Simulation summary

K₂Mg₂TeO₆ in C2/m / AFQMC on cohesion (with the RPA's size correction) / E_coh (AFQMC) 4.29 eV/atom / relative correlation contribution to the cohesive energy 44 %
Ag₃Cl₂F in I4/mmm / AFQMC on cohesion (with the RPA's size correction) / E_coh (AFQMC) 2.84 eV/atom / relative correlation contribution to the cohesive energy 41 %
HgZnSe₂ in R3m / AFQMC on cohesion (with the RPA's size correction) / E_coh (AFQMC) 2.33 eV/atom / relative correlation contribution to the cohesive energy 49 %
InGeSbO₆ in P312 / AFQMC on cohesion (with the RPA's size correction) / E_coh (AFQMC) 4.63 eV/atom / relative correlation contribution to the cohesive energy 48 %
PbSnTe₂ in P4/mmm / AFQMC on cohesion (with the RPA's size correction) / E_coh (AFQMC) 3.22 eV/atom / relative correlation contribution to the cohesive energy 63 %
MgSb2O6 in P42/mnm / AFQMC on cohesion (with the RPA's size correction) / E_coh (AFQMC) 4.55 eV/atom / relative correlation contribution to the cohesive energy 47 %
YNbO4 in I41/amd / AFQMC on cohesion (with the RPA's size correction) / E_coh (AFQMC) 7.07 eV/atom / relative correlation contribution to the cohesive energy 36 %
K₂ZnSi in Cmcm / AFQMC on cohesion (with the RPA's size correction) / E_coh (AFQMC) 1.99 eV/atom / relative correlation contribution to the cohesive energy 54 %
CsAlTe₂ in C2/c / AFQMC on cohesion (with the RPA's size correction) / E_coh (AFQMC) 3.28 eV/atom / relative correlation contribution to the cohesive energy 38 %
SrPb(SeO₄)₂ in I4̄ / AFQMC on cohesion (with the RPA's size correction) / E_coh (AFQMC) 4.18 eV/atom / relative correlation contribution to the cohesive energy 54 %
YCuTeS in P3m1 / AFQMC on cohesion (with the RPA's size correction) / E_coh (AFQMC) 4.70 eV/atom / relative correlation contribution to the cohesive energy 37 %
cubic scandium nitride / AFQMC on cohesion (with the RPA's size correction) / E_coh (AFQMC) 6.40 eV/atom / relative correlation contribution to the cohesive energy 38 %; vs observed: cohesive energy = 6.7 eV per atom (rock-salt)
BiAl(BO₃)₂ in C2 / AFQMC on cohesion (with the RPA's size correction) / E_coh (AFQMC) 5.94 eV/atom / relative correlation contribution to the cohesive energy 32 %
alpha-lithium aluminate / AFQMC on cohesion (with the RPA's size correction) / E_coh (AFQMC) 5.70 eV/atom / relative correlation contribution to the cohesive energy 30 %
AuRhS₂ in R3̄m / AFQMC on cohesion (with the RPA's size correction) / E_coh (AFQMC) 4.31 eV/atom / relative correlation contribution to the cohesive energy 63 %
Be₄AlO₄N in R3̄m / AFQMC on cohesion (with the RPA's size correction) / E_coh (AFQMC) 6.02 eV/atom / relative correlation contribution to the cohesive energy 26 %
LiNbO3-type ZnGeO3 in R3c / AFQMC on cohesion (with the RPA's size correction) / E_coh (AFQMC) 4.48 eV/atom / relative correlation contribution to the cohesive energy 44 %
ZnBe(SeO₄)₂ in P4̄ / AFQMC on cohesion (with the RPA's size correction) / E_coh (AFQMC) 3.92 eV/atom / relative correlation contribution to the cohesive energy 51 %
LiBeP in P4/nmm / AFQMC on cohesion (with the RPA's size correction) / E_coh (AFQMC) 3.58 eV/atom / relative correlation contribution to the cohesive energy 37 %
beta-silver bismuth selenide / AFQMC on cohesion (with the RPA's size correction) / E_coh (AFQMC) 2.98 eV/atom / relative correlation contribution to the cohesive energy 71 %
ZnMoS₄ in I4̄ / AFQMC on cohesion (with the RPA's size correction) / E_coh (AFQMC) 3.75 eV/atom / relative correlation contribution to the cohesive energy 66 %
SrCaS₂ in I4₁/amd / AFQMC on cohesion (with the RPA's size correction) / E_coh (AFQMC) 4.83 eV/atom / relative correlation contribution to the cohesive energy 27 %
CuBSeS in I2₁2₁2₁ / AFQMC on cohesion (with the RPA's size correction) / E_coh (AFQMC) 4.19 eV/atom / relative correlation contribution to the cohesive energy 45 %
GeSi in R3̄m / AFQMC on cohesion (with the RPA's size correction) / E_coh (AFQMC) 4.39 eV/atom / relative correlation contribution to the cohesive energy 42 %
BaMgAsF in R-3m / AFQMC on cohesion (with the RPA's size correction) / E_coh (AFQMC) 4.03 eV/atom / relative correlation contribution to the cohesive energy 32 %
Cs2S in Fm-3m / AFQMC on cohesion (with the RPA's size correction) / E_coh (AFQMC) 2.74 eV/atom / relative correlation contribution to the cohesive energy 41 %; vs observed: Cs2S (Pnma): cohesive energy = 2.74 eV per atom (heats of formation)